{"compound": "Sc3Ni8In", "space_group": "No. 156", "system": "point defect Lu_{Sc} (next to 1 In, 12 Ni and 3 Sc), 11.1% Lu", "method": "r2SCAN+rVV10", "density of states within about 0.4 eV of the Fermi level [states/eV per atom]": 0.796}
{"compound": "ordered Sr0.25Ca0.75PdP", "space_group": "No. 25", "method": "DFT-r2SCAN", "remark": "doubtful: the cell's symmetry or starting geometry may have kept it from a lower structure", "shear modulus (Hill average) [GPa]": 34.98, "Young's modulus (Hill average) [GPa]": 92.31}
{"compound": "MgNi2P2", "space_group": "No. 139", "system": "(100)-oriented surface, 7.6 Å film", "method": "DFT-HSE06", "remark": "doubtful: it includes the strain energy of another functional's geometry", "surface energy [J/m²]": 1.12}
{"compound": "Pd5Ag", "space_group": "No. 12", "method": "DFT-PBEsol", "elastic Debye temperature [K]": 285.7}